Computed values

According to LAK with a full core hole on r2SCAN geometries, a random O atom in low-density amorphous InGaZnO4 (5.24 g/cm³) (defect-free) (remark: such values missed their lab check; a learned potential made the glass) has a centroid of the O K-edge absorption (over 528 to 548 eV, with 1 eV broadening, calibrated to ZnO's measured peak, mean over 64 sites) of 538.47 eV, a centroid of the O K-edge absorption (over 528 to 548 eV, with 1 eV broadening, calibrated to ZnO's measured peak, lowest of 64 sites) of 537.98 eV, a centroid of the O K-edge absorption (over 528 to 548 eV, with 1 eV broadening, calibrated to ZnO's measured peak, highest of 64 sites) of 539.20 eV, a scatter (1σ) of the centroid of the O K-edge absorption (over 64 sites) of 0.22 eV, a centroid of the O K-edge absorption (over 528 to 548 eV, with 1 eV broadening, calibrated to ZnO's measured peak, mean over the 6 sites where it's bonded to 2 Ga and 1 Zn) of 538.60 eV and a centroid of the O K-edge absorption (over 528 to 548 eV, with 1 eV broadening, calibrated to ZnO's measured peak, mean over the 3 sites where it's bonded to 3 Ga) of 539.01 eV.

At the level of a mean-field microkinetic model on r2SCAN+rVV10//rev-vdW-DF2 (worse than guessing on published processes), thermal ALD of MoSi2 on Mo/Si-terminated tetragonal MoSi2(110) from Mo(PF3)6, then SiH4 (doses: 10 Pa for 2 s then 100 Pa for 10 s, with 5 s purges) (remark: this model missed its lab check; no growth of MoSi2; that may be false, as this functional puts deposition too far uphill) shows a net Mo growth per cycle (400 °C) of 0.00 atoms/nm² and a net Si growth per cycle (400 °C) of 0.00 atoms/nm².

At the PBEsol ΔSCF on r2SCAN+rVV10 geometries level, a Mo atom (bonded to 2 O and 2 Cl, and to 2 O of the surface) of intact adsorbed MoO2Cl2 on amorphous Ta2O5 with 4.7 OH per nm² (coverage 0.79 per nm²) (remark: its lab check passed, but had no case like this; one small patch, and a learned potential made the glass; the surface is metastable, as it has a lower form; its calibration, in a metal, may not carry over; less sure, as electrons probably drifted into a level that the hole pulls down; functionals disagree widely; less sure for a transition metal in a compound) shows a core-level Mo 3d5/2 binding energy (from the vacuum level of the adsorbate-free surface, calibrated to one measured line) of 236.90 eV.

At the r2SCAN+rVV10 on rescaled r2SCAN geometries level, a boron interstitial in zirconium monocarbide (ZrC) (Fm-3m) (most stable site, B next to 3 C and 1 Zr, B taken from B2H6 with release of H2) (remark: not checked against measurements) shows a solution energy (without zero-point energy) of 2.60 eV and a solution energy (with zero-point energy from r2SCAN) of 2.28 eV.

According to ωB97M-V/SMD//B3LYP-D4, Si-H bond oxidation by H2O2 together with NH3 in water, with the Si(SiH3)2F-H cluster representing silicon (3 further explicit waters, etchant at 1 mol/L, its parts already together, multistep oxidation) (remark: this method missed its lab check; probably too high, as this functional overestimates saddles with a long O-O bond) has a gas-phase electronic part of the Gibbs energy barrier at 25 °C of 16.2 kJ/mol, a continuum solvation part of the Gibbs energy barrier at 25 °C of -7.4 kJ/mol, a zero-point part of the Gibbs energy barrier at 25 °C of 3.6 kJ/mol, a thermal enthalpy part of the Gibbs energy barrier at 25 °C of 0.3 kJ/mol and an entropic (-TΔS) part of the Gibbs energy barrier at 25 °C of 54.8 kJ/mol.

According to HSE, silicon at the aluminum position paired with carbon at the aluminum position in α-aluminum oxide (charge -1, spin 1/2, about C1 symmetry, nucleus: O with 1 C at 1.41 Å and 2 Al at 1.83 to 2.10 Å, 1.41 Å from the atom with the most spin) has a net p spin on the atom (in its PAW sphere) of 0.047 electrons.

According to harmonic transition-state theory on optB88-vdW//rev-vdW-DF2, the formation of SiH2Cl* and Cl* from SiH2Cl2* on the Co/Si-terminated CoSi(100) slab with PF3 preadsorbed at a surface density of 4.3 nm⁻² (1.17 nm² cell) (remark: the same calculation in rev-vdW-DF2 missed its lab check on clean surfaces' barriers; the barrier may be too low, as DFT didn't follow the whole path) has a log10 of the forward rate constant in s⁻¹ (200 °C) of 4.0, a log10 of the forward rate constant in s⁻¹ (300 °C) of 5.5, a log10 of the forward rate constant in s⁻¹ (400 °C) of 6.6, a log10 of the backward rate constant in s⁻¹ (300 °C, per site at unit coverages) of 1.9 and a log10 of the reaction probability per collision from the gas (300 °C, if the layer doesn't block it) of -4.2.

According to transition-state theory on r2SCAN+rVV10, the reaction O-Ni(C5H5)* + HCOOH → O-Ni(O2CH)* + CpH (co-reactant's ligand exchange; following O-H* + NiCp2 → O-Ni(C5H5)* + CpH; the grafted Ni is bonded to one O of the surface) on low-cristobalite SiO2(101) with 4.9 single silanol groups per square nanometre (1.63 nm² cell) (remark: this method missed its lab check on barriers; a barrierless path may exist; a higher saddle may lie on the way; a spin crossing wasn't calculated; the products lie above the transition state) has a log10 of the rate of crossing the barrier in s⁻¹ (from the gas at 1 Torr, per free site, 100 °C) of 0.3, a log10 of the rate of crossing the barrier in s⁻¹ (from the gas at 1 Torr, per free site, 200 °C) of 0.2, a log10 of the rate of crossing the barrier in s⁻¹ (from the gas at 1 Torr, per free site, 300 °C) of 0.2, a log10 of the rate of crossing the barrier in s⁻¹ (from the gas at 1 Torr, per free site, 400 °C) of 0.2, a log10 of the rate constant of crossing the barrier in s⁻¹ (from the adsorbed state, 100 °C) of 0.7 and a log10 of the rate constant of crossing the barrier in s⁻¹ (from the adsorbed state, 200 °C) of 3.1.

At the PBE0-D3(BJ)/SMD//B3LYP-D4 with no outer waters level, the aqueous conversion of [Co(C4H5NO4)(H2O)3] (octahedral, quartet, ligand bound by 1 amine N and 2 carboxyl O) to [Co(C4H5NO4)(H2O)2] (square pyramidal, quartet, ligand bound by 1 amine N and 2 carboxyl O) (balanced by liquid water; ligand, in any protonation state: L-aspartate) (remark: not checked against measurements) shows a standard Gibbs energy change at 25 °C of 14.6 kJ/mol.

At the HSE level, magnesium at the gallium position paired with iron at the gallium position in monoclinic gallium(III) oxide (charge -1, spin 5/2, on the Ga site with 6 O at a mean 2.00 Å and the Ga site with 6 O at a mean 2.00 Å, about C1 symmetry, nucleus: Mg with 6 O at 2.00 to 2.14 Å, part of the defect, 3.01 Å from the atom with the most spin) (remark: the isotropic part lacks core polarization) shows a principal ²⁵Mg hyperfine value (smallest in size) of -0.06 MHz, a principal ²⁵Mg hyperfine value (middle in size) of -0.09 MHz and a principal ²⁵Mg hyperfine value (largest in size) of -0.59 MHz.

At the r2SCAN+rVV10 level, one C atom on free-standing graphene with a divacancy whose 4 rim atoms are replaced by N (at the transition state for passing through) (remark: changing places with one of the sheet's atoms may be far easier) shows a distance from the sheet's mid-plane of 0.01 Å, a Bader charge of C of 1.00 e, a magnetic moment in the PAW sphere of C of 0.00 μB, a shortest distance from the guest C to the sheet's N of 1.37 Å, a largest displacement of an atom of the sheet of 0.19 Å and a deformation energy of the sheet of 1.11 eV.

At the LAK ΔSCF on r2SCAN geometries level, an O atom (of a hydroxyl; neighbours Zn at 1.95 Å (which has 4 O), Zn at 1.97 Å (4 O), Zn at 2.03 Å (4 O); H at 1.028 Å; 1.03 Å from the defect) at interstitial H (charge +1; as a hydroxyl; nearest metals Zn at 2.3 Å, Zn at 2.4 Å, Zn at 2.6 Å, Zn at 2.6 Å and Zn at 2.6 Å) in amorphous In-Zn oxide (In:Zn = 1:2) (remark: a learned potential made the glass; without the cell's charged background, about 0.2 eV higher per unit of positive charge) shows a core-level O 1s binding-energy shift (relative to its element's mean in the defect-free film) of 1.85 eV.

At the r²SCAN level, vanadium aluminum carbide (V2AlC) (P63/mmc) (MAX-phase structure, in tension along [2-1-10], other stresses relaxed) (remark: run without spin, though a magnetic state lies lower at the highest stress) shows a volume change (at 1% tensile strain) of 0.6 %, a volume change (at 2.5% tensile strain) of 1.4 %, a volume change (at 5% tensile strain) of 2.7 %, a volume change (at 7.5% tensile strain) of 4.0 %, a volume change (at 10% tensile strain) of 5.3 % and a volume change (at 12.5% tensile strain) of 6.5 %.

According to HSE, Ag_i diffusion in hafnon (hafnium orthosilicate) (path: the lowest for long-range travel along one line, charge 0) (remark: a rival form or path lies close; the supercell may bias an open shell's anisotropy; not checked against measurements) has a lowest principal value of the saddle's elastic dipole less the ground state's orientation average (positive if it expands the crystal) of -3.5 eV, a middle principal value of the saddle's elastic dipole less the ground state's orientation average (positive if it expands the crystal) of 0.2 eV and a highest principal value of the saddle's elastic dipole less the ground state's orientation average (positive if it expands the crystal) of 0.2 eV.

According to PBE0-D3(BJ)/SMD//B3LYP-D4, the aqueous oxidation of the Si-Si bond of SiF3-Si(GeH3)3 (a cluster model of SiGe) by H2O2 (3 further explicit waters, etchant at 1 mol/L, multistep oxidation) (remark: this method missed its lab check; the change with temperature is unreliable) has a log10 of the Eyring rate per bond in s⁻¹ (80 °C, 1 mol/L of etchant) of 3.7.

At the HISS level, a substitutional tin dopant paired with a substitutional gallium dopant in diamond cubic silicon (Fd-3m) (net spin 1 μB at charge 0 and 0 μB at charge -1) (remark: the pair isn't bound at some charges; such values missed their lab check) shows an emission width at 0 K (electron capture at charge 0) of 0.17 eV and an emission width at 0 K (hole capture at charge -1) of 0.13 eV.

According to transition-state theory on ωB97M-V//r2SCAN+rVV10, the reaction O-H* + Si2Cl6 → O-Si(SiCl3)Cl2* + HCl (first ligand exchange; SiCl3 = trichlorosilyl) on GaN(0001) with θ(OH) = 0.75 and θ(H2O) = 0.25 per top-layer Ga atom (1.05 nm² cell) (remark: r2SCAN+rVV10 missed its lab check on barriers; the polar slab has an unscreened field) has a log10 of the rate of crossing the barrier in s⁻¹ (from the gas at 1 Torr, per free site, 100 °C) of -2.3, a log10 of the rate of crossing the barrier in s⁻¹ (from the gas at 1 Torr, per free site, 200 °C) of -2.0, a log10 of the rate of crossing the barrier in s⁻¹ (from the gas at 1 Torr, per free site, 300 °C) of -1.7 and a log10 of the rate of crossing the barrier in s⁻¹ (from the gas at 1 Torr, per free site, 400 °C) of -1.5.

At the PBE0-D3(BJ)/SMD//B3LYP-D4 level, the Al-N hydrolysis step in acidic wet etching of AlN (modeled by the AlCl2(H2O)-NHAl(OH)2(H2O) cluster) with aqueous H3O⁺ (3 further explicit waters, etchant at 1 mol/L, hydrolysis) (remark: this method missed its lab check; the change with temperature is unreliable; the metal has fewer neighbors than in many solids, so may react far more easily than its film; the metal may hold too few waters; ωB97M-V's barriers on metals are below measured ones; forms with a further bridge, which can be much lower, were left out) shows a log10 of the Eyring rate per bond in s⁻¹ (80 °C, 1 mol/L of etchant) of 4.8 and a log10 of the Eyring rate per bond in s⁻¹ (160 °C, 1 mol/L of etchant) of 5.1.

According to DD-RSH-CAM, indium at the tin position in inverse spinel zinc orthostannate (P4122) (remark: a charge may not be stable; this method missed its lab check on levels) has an emission width at 300 K (electron capture at charge 0) of 0.73 eV.

According to r2SCAN ΔSCF on r2SCAN+rVV10 geometries, a Si atom (in H8NSi3; bonded to 2 H and N, and to O of the surface; Si-N 1.76 Å, Si-surface O 1.69 Å) of reacted trisilylamine (split into H8NSi3 (on O and Zn) and H (on Zn)) on hydroxylated wz-ZnO(0001) (5.6 μ-OH nm⁻²) (coverage 0.92 per nm²) (remark: its lab check passed, but had no case like this; the slab has an unscreened polarization field; the slab's own field lowers the top's lines by roughly 0.2 eV against the substrate's; other products may be lower) has a core-level Si 2p3/2 binding energy (from the vacuum level of the adsorbate-free surface, calibrated to one measured line) of 104.98 eV.

At the ωB97X-D3(BJ) level, the pre-reaction complex of the gas-phase oxidative addition RhCl(CO)2 + PH3 → RhH(PH2)Cl(CO)2 (singlet) shows an entropy at 298 K and 1 bar relative to the separated reactants of -154.4 J/(mol K) and a total Hirshfeld charge on the first reactant's atoms of -0.23 e.

At the r2SCAN on HSE06 geometries level, an aluminum-site vacancy paired with germanium at the aluminum position in wurtzite aluminum nitride (P63mc) (charge -1, spin 1/2, about Cs symmetry, nucleus: N with 3 Al at 1.79 to 1.80 Å, 3.4 Å from the atom with the most spin, mean of 2 alike) (remark: in a test radical the isotropic part was over 25% off the all-electron value) shows an isotropic ¹⁴N hyperfine coupling a of 6.14 MHz and an axial ¹⁴N hyperfine coupling b (A∥ = a + 2b) of 3.19 MHz.

At the rev-vdW-DF2//r2SCAN+rVV10 level, the reaction N2(g) → N2* (addition to dangling bonds; one N atom bonds to each site) at two top atoms that face each other across a trough (bare Si and bare C) on otherwise hydrogen-covered 4H-SiC(11-20) (1.07 nm² cell) (remark: not checked against measurements) shows a reaction energy (from the separated reactants to the product) of -0.57 eV.

According to ωB97X-D3(BJ), the gas-phase reaction of (1,3-butadiene)(cyclopentadienyl)rhodium with HCl to form Rh(CH2CHCHCH2)Cl and cyclopentadiene has an activation entropy at 298 K and 1 bar (from separated reactants, singlet path) of -141.1 J/(mol K) and a zero-point contribution to the activation enthalpy (from separated reactants, singlet path) of -0.3 kJ/mol.